Computed values

Q: What does optPBE-vdW give for Sb substituting for Se in Cd$_3$ZnS$_2$Se$_2$ (space group Cmm2, #35) (substituted fraction x = 1/8) (remark: doubtful: it includes the strain energy of another functional's geometry)?
A: The substitutional energy is 2.30 eV.

Task: estimate the DFT (PBEsol) result for Cu substituting for B in cubic BAs (substituted fraction x = 1/27) (remark: doubtful).
Answer: substitutional energy 2.01 eV

Task: estimate the HSE06 hybrid DFT result for Zr substituting for Ti in Ti$_2$Nb$_3$Ge$_3$ (space group P6$_3$/mcm, #193) (substituted fraction x = 1/8).
Answer: substitutional energy 0.56 eV

Q: What does HSE06 hybrid DFT give for Ta substituting for Nb in ZrNbTe4 (space group P-3m1) (1 in 4) (remark: doubtful: it includes the strain energy of another functional's geometry)?
A: The substitutional energy is 0.24 eV.

Task: estimate the DFT-LDA result for Ni substituting for Si in Ru$_2$Si (space group Pnma, #62) (substituted fraction x = 1/8) (remark: doubtful: it includes the strain energy of another functional's geometry).
Answer: substitutional energy 2.13 eV

Q: What does PET-OMat-S (machine-learned potential) give for Te substituting for Se (site 3 of 4) in Cd2ZnSSe2 (space group Pm) (1 in 8)?
A: The substitutional energy is 0.55 eV.

Q: What does PET-MAD-S 1.6 (machine-learned potential) give for the Se_Te defect in cobalt gold telluride (Co₂AuTe₄) (space group I4₁/amd) (1 out of 16)?
A: The substitutional energy is -0.10 eV.

Q: What does HSE06 hybrid DFT give for Mn substituting for Mg (next to 12 Mg) in Mg$_{14}$CuBi (space group P$\bar{6}$m2, #187) (substituted fraction x = 1/28)?
A: The substitutional energy is 0.18 eV.

Task: estimate the DFT-LDA result for Ni substituting for Pt in Ta$_4$Pt (space group I4/m, #87) (substituted fraction x = 1/5) (remark: doubtful: it includes the strain energy of another functional's geometry).
Answer: substitutional energy 1.49 eV

Q: What does HSE06 hybrid DFT give for Ag substituting for In in MgPd$_3$In$_3$ (space group R$\bar{3}$m, #166) (substituted fraction x = 1/12) (remark: doubtful: it includes the strain energy of another functional's geometry)?
A: The substitutional energy is 0.48 eV.

Task: estimate the HSE06 hybrid DFT result for Lu substituting for Cr in Cr (space group Im-3m) (1 in 32).
Answer: substitutional energy 3.50 eV

Task: estimate the r2SCAN meta-GGA result for In substituting for Cd (site 1 of 4) in Mg$_3$Cd$_4$S$_6$Se (space group Cm, #8) (substituted fraction x = 1/8).
Answer: substitutional energy 1.20 eV

Task: estimate the optPBE-vdW result for C substituting for N (site 1 of 3) in HfNb2N3 (space group P-6m2) (1 in 24) (remark: doubtful: it includes the strain energy of another functional's geometry).
Answer: substitutional energy 1.40 eV

Q: What does r2SCAN meta-GGA give for Be substituting for Al in A15 V$_3$Al (substituted fraction x = 1/8)?
A: The substitutional energy is 0.68 eV.

Task: estimate the SevenNet-0 (machine-learned potential) result for Pt substituting for Ti in Ti$_2$InN MAX phase (substituted fraction x = 1/16).
Answer: substitutional energy 2.86 eV

Q: What does r2SCAN meta-GGA give for Ag substituting for Cu (6-fold site) in ScCu$_5$ (space group P6/mmm, #191) (substituted fraction x = 1/30)?
A: The substitutional energy is 0.54 eV.